{"formula": "Sr3Pd4Sb4", "sg": "Pmmm", "case": "neutral V_Sr center (12-fold site), supercell size: 33 atoms", "xc": "r2SCAN", "average outward displacement of the defect's nearest neighbors [Å]": -0.016, "maximum host-atom displacement [Å]": 0.064}
{"formula": "Pb5Sn2S7", "sg": "P-1", "case": "neutral V_Pb center (site 3 of 3), supercell size: 28 atoms", "xc": "PBEsol", "average outward displacement of the defect's nearest neighbors [Å]": 0.088, "maximum host-atom displacement [Å]": 0.173}
{"formula": "BiSF", "sg": "Pnma", "case": "neutral V_F center, supercell size: 24 atoms", "xc": "r2SCAN+D3(BJ)", "average outward displacement of the defect's nearest neighbors [Å]": 0.030, "maximum host-atom displacement [Å]": 0.098}
{"formula": "Ta4Rh3", "sg": "P6/mmm", "case": "neutral V_Rh center, supercell size: 28 atoms", "xc": "r2SCAN", "average outward displacement of the defect's nearest neighbors [Å]": -0.023, "maximum host-atom displacement [Å]": 0.106}
{"formula": "Ti4Rh3", "sg": "R-3", "case": "neutral Rh_Ti center (next to 7 Rh and 1 Ti), supercell size: 28 atoms", "xc": "r2SCAN", "average outward displacement of the defect's nearest neighbors [Å]": 0.140, "maximum host-atom displacement [Å]": 0.353}
{"formula": "MgRh2PdB", "sg": "P4/mmm", "case": "neutral B-on-Pd antisite, 30-atom cell", "xc": "r2SCAN", "average outward displacement of the defect's nearest neighbors [Å]": -1.122, "maximum host-atom displacement [Å]": 1.197}
{"formula": "In2Al4P5Sb", "sg": "Cm", "case": "neutral P_Al center (site 4 of 4), supercell size: 36 atoms", "xc": "r2SCAN", "average outward displacement of the defect's nearest neighbors [Å]": 0.060, "maximum host-atom displacement [Å]": 0.279}
{"formula": "La5Ru2Zn", "sg": "Fmmm", "case": "neutral Zn vacancy, 32-atom cell", "xc": "r2SCAN", "average outward displacement of the defect's nearest neighbors [Å]": 0.054, "maximum host-atom displacement [Å]": 0.205}
{"formula": "Ca2PdZn3Al4", "sg": "P-4m2", "case": "neutral Zn-on-Al antisite (site 3 of 3), 30-atom cell", "xc": "r2SCAN", "average outward displacement of the defect's nearest neighbors [Å]": -0.019, "maximum host-atom displacement [Å]": 0.086}
{"formula": "Cd3SeTe2", "sg": "P2", "case": "neutral Te vacancy (site 3 of 3), 24-atom cell", "xc": "HSE06", "average outward displacement of the defect's nearest neighbors [Å]": -0.115, "maximum host-atom displacement [Å]": 0.871}
{"formula": "Al7P6As", "sg": "R3m", "case": "neutral As_Al center (site 4 of 7), supercell size: 56 atoms", "xc": "r2SCAN", "average outward displacement of the defect's nearest neighbors [Å]": 0.123, "maximum host-atom displacement [Å]": 0.139}
{"formula": "In5N2P3", "sg": "Cm", "case": "neutral P vacancy (site 3 of 3), 30-atom cell", "xc": "r2SCAN", "average outward displacement of the defect's nearest neighbors [Å]": -0.178, "maximum host-atom displacement [Å]": 0.343}